DFT results

ordered W0.5Mo0.5N (P-3m1, #164)
functional: rSCAN
density of states N(E) averaged over approximately E_F ± 0.2 eV: 0.432 states/eV per atom
average band velocity magnitude at E_F: 7.528 10⁵ m/s

TiWCN (R3m, #160)
functional: r2SCAN+rVV10
density of states N(E) averaged over approximately E_F ± 0.2 eV: 0.319 states/eV per atom
average band velocity magnitude at E_F: 6.531 10⁵ m/s

FeCo4 (I4/mmm, #139)
functional: MACE-MPA-0 (machine-learned potential)
mean atomic volume: 11.2 Å^3/atom

Cs2NiP2O7 (Cc, #9)
functional: PBE+U
a: 7.626 Å
b: 13.14 Å
c: 10.08 Å
angle β between the conventional lattice vectors a and c: 110.8 °